DFT results

Task: estimate the r2SCAN with semicore states result for the 96 O atoms in low-density a-InGaZnO4 (ρ = 4.75 g/cm³) (defect-free, quenched sample 7) (remark: such values missed their lab check; a learned potential made the glass).
Answer: mean abs(C_Q) of O-17 over all sites 4.19 MHz, ⟨abs(C_Q)⟩ of ¹⁷O over the 66 sites with 3 metal–O bonds each 4.78 MHz and ⟨abs(C_Q)⟩ of ¹⁷O over the 30 sites with 4 metal–O bonds each 2.90 MHz